DFT results

Calculations on the reaction S-S + HBr → S-Br + H-S of one molecule with one S-S bond in glassy GeS$_2$ (at one 2.06 Å bond picked for a low transition state, with the attacked S bonded to 1 S and 1 Ge, and the leaving S to 2 S at an angle of 107° to the bond, in the product) with r2SCAN+rVV10 (remark: a learned potential made the glass) yield a Bader charge of the attacked S of -0.22 e, a Bader charge of the leaving S of 0.03 e, a Bader charge of the molecule's Br of -0.15 e and a Bader charge of the transferred H of 0.01 e.